With GGA-PBE, we obtain for MgSiN2 in R-3m a lowest Γ-point phonon frequency excluding acoustic modes (imaginary reported as negative) of 272.6 1/cm and a mean electronic dielectric constant ε∞ of 5.176.
Calculations on zinc-blende mercury selenide (+2.4% biaxial strain in the (111) plane) with GGA-PBE yield an energy relative to the unstrained structure of 8.109 meV atom⁻¹ and a mean in-plane normal stress in the tension-positive convention of 1.739 GPa.
With MACE-MPA-0 (machine-learned potential), we obtain for intermetallic NiCuAl2 in #123 (-2% biaxial strain in the (001) plane) an energy relative to the unstrained structure of 2.523 meV atom⁻¹ and a mean in-plane normal stress in the tension-positive convention of -1.608 GPa.
Calculations on PbGeSe3 in P3m1 (+1.5% biaxial strain in the (0001) plane) with rVV10 yield a lattice parameter a of 4.062 Å, a c-axis length of 9.264 Å, a crystallographic density Dx of 6.483 g/cm³, a mean nearest-neighbor separation of 2.817 Å, a min. Se–1NN distance of 2.728 Å and a d_max from Se to its first coordination shell of 2.877 Å.